r2SCAN+rVV10 gives the etch step *Co + *I → CoI(g) (the Co is an adatom, and takes I from the terrace) on Co(0001) with 1.2 I per nm² on its terrace (0.84 nm² cell) a Co-I separation at the saddle point (bond formed in the reaction) of 3.31 angstrom, a Co–I distance at the saddle point, shorter of two bonds broken by the reaction of 2.69 angstrom, a Co-I interatomic distance at the saddle point, longer of two bonds the reaction breaks of 2.69 angstrom and a minimum possible magnitude of the TS imaginary frequency of 42 1/cm.